Calculated properties

bismuth impurity at the asymmetric Σ9 CSL boundary on (111)/(-1-15), tilted about [1-10], in fcc Cu, one solute atom per 1.00 nm² / RPBE (remark: the same calculation in r2SCAN missed its lab check) / segregation energy at the most stable site, relative to a substitutional site in bulk Cu (negative = favorable segregation) -0.87 eV